With r2SCAN, we obtain for Ac2InS5H (space group Cmc2_1) a mean Bader charge on indium atoms of 1.40 e, a mean Bader charge on actinium atoms of 2.10 e, a mean Bader charge on hydrogen atoms of 0.02 e and a mean Bader charge on sulfur atoms of -1.13 e. With r2SCAN, we obtain for Au3AgCa6 (space group P2_1/m) a partial DOS of Ca 3d states at E_F per eV and Ca atom of 0.55, a partial DOS of Ag 4d states at E_F per eV and Ag atom of 0.031 and a partial DOS of Au 5d states at E_F per eV and Au atom of 0.035. With r2SCAN, we obtain for Zn5CuRh4 (space group P4/mmm) a Fermi-level density of states of 0.36 per eV per atom. With r2SCAN, we obtain for InRu2La6 (space group C2/m) a perceptual lightness L* of 80, a CIE 1976 a* coordinate of -2, a CIE b* of 0.00 and a CIELAB chroma of 2. Calculations on ZnCuLa (space group Pmma) with r2SCAN yield a mean Bader charge on lanthanum atoms of 1.37 e, a mean Bader charge on copper atoms of -0.77 e and a mean Bader charge on zinc atoms of -0.60 e. With r2SCAN, we obtain for Hf2YBa3O9 (space group P-3m1) a Fermi-level density of states of 0.40 per eV per atom. With r2SCAN, we obtain for Mg3Ni4In (space group P4/mmm) a net magnetization of 0.14 μB per atom. Calculations on SrCa2MgRh (space group P4/mmm) with r2SCAN yield a formation energy from the elements of -0.19 eV per atom. Calculations on Sr2RhTiO6 (space group Fm-3m) with r2SCAN yield a ħω_p of 2.24 eV, a √⟨v_F²⟩ of 2.93 ×10⁵ m/s, a ρ·λ of 29.2 ×10⁻¹⁶ Ω m² and a spin polarization of the current of -100 %. Calculations on Au2Sr4O (space group I4/mmm) with r2SCAN yield a T_vis of a 10 nm film of 66 %, a hyperbolic bandwidth of 0.00 eV and an interband ε_2 averaged over 800–2500 nm of 22. Calculations on Ga2Co2YLa (space group P-3m1) with r2SCAN yield a largest sphere-integrated spin magnetic moment of 1.52 Bohr magnetons. With r2SCAN+rVV10, we obtain for C11H12N2O9 (space group P-1) a density-of-states mass of conduction electrons of 9.1 m₀, an effective density of states in the conduction band at 300 K of 6.9e+20 per cm³, a gap to the next-higher conduction band of 0.13 eV, a hole mass of 15 m₀, an effective hole mass for density of states calculations of 11 m₀ and an effective density of states at the valence band edge at 300 K of 9.1e+20 per cm³.